Simulation summary

a W vacancy near the interface of amorphous HfO2 on monolayer WSe2, 3.2 Å into the monolayer WSe2 from interface 1, at a site bonded to 6 Se
functional: HSE06+D3(BJ)
remark: one site in one model; a metastable level; the carrier is trapped on other atoms nearby; not converged with the cell's size; this method missed its lab check
vertical trap level above E_V of monolayer WSe2 for charge -2 to -3: 1.48 eV
reorganisation energy released in charge state -3 after vertical charge transition from -2: 0.29 eV
vertical trap level above E_V of monolayer WSe2 for charge -3 to -2: 1.02 eV
reorganisation energy released in charge state -2 after vertical charge transition from -3: 0.16 eV
configuration-coordinate difference ΔQ between the -2 and -3 charge states: 2.9 amu^½ Å